{"formula": "YAg2BiS4", "sg": "P2/m", "xc": "r2SCAN", "elastic stiffness C44 [GPa]": 26.1, "elastic stiffness C55 [GPa]": 14.2, "elastic stiffness C66 [GPa]": 13.2, "elastic stiffness C15 [GPa]": 3.5, "elastic stiffness C25 [GPa]": -3.2, "elastic stiffness C35 [GPa]": -12.2}
{"formula": "CuInZrTe2S", "sg": "Cmcm", "xc": "r2SCAN", "elastic stiffness C11 [GPa]": 81.3, "elastic stiffness C12 [GPa]": 20.5, "elastic stiffness C13 [GPa]": 15.6, "elastic stiffness C22 [GPa]": 51.6, "elastic stiffness C23 [GPa]": 14.2, "elastic stiffness C33 [GPa]": 113}
{"formula": "ordered PtSe0.5S1.5", "sg": "C2/m", "xc": "r2SCAN+rVV10", "elastic stiffness C44 [GPa]": 34.3, "elastic stiffness C55 [GPa]": 41.6, "elastic stiffness C66 [GPa]": 31.9, "elastic stiffness C15 [GPa]": -29.0, "elastic stiffness C25 [GPa]": -19.2, "elastic stiffness C35 [GPa]": -38.5}
{"formula": "La3CoGa", "sg": "C2/m", "xc": "r2SCAN", "elastic stiffness C11 [GPa]": 55.9, "elastic stiffness C12 [GPa]": 26.7, "elastic stiffness C13 [GPa]": 30.2, "elastic stiffness C22 [GPa]": 65.6, "elastic stiffness C23 [GPa]": 37.1, "elastic stiffness C33 [GPa]": 51.1}